Simulation summary

PET-OMat-S (machine-learned potential) gives hexagonal InAg3AuNi (P-6m2) a V/N of 17.4 Å³ per atom.